{"formula": "AgSe2Br6", "sg": "#2", "xc": "r2SCAN+rVV10 shifted to the HSE06 gap", "RI at 589 nm": 1.77}
{"formula": "Pt2AgAu", "sg": "#166", "case": "197Au Mössbauer parameters", "xc": "r2SCAN", "Mössbauer quadrupole splitting of gold [mm/s]": -0.22, "electric field gradient Vzz at Au [×10²¹ V/m²]": -2.09, "(Vxx − Vyy)/Vzz at the Au site": 0.00}
{"formula": "praseodymium oxide bromide", "sg": "#129", "case": "O self-interstitial (O_{i})", "xc": "r2SCAN+rVV10 with HSE06 band edges", "remark": "further charges may be stable; 4f levels left out", "(2+/0) level relative to the valence band maximum [eV]": 0.24}
{"formula": "TaCo2Ir", "sg": "I-4m2", "xc": "r2SCAN + SOC", "mL(Ta) with spins along the c direction [μ_B]": 0.001, "mL(Ir) with spins along the c direction [μ_B]": 0.023, "Ta orbital magnetic moment (spin quantization axis along a) [μ_B]": -0.003, "Ir orbital magnetic moment (spin quantization axis along a) [μ_B]": 0.019}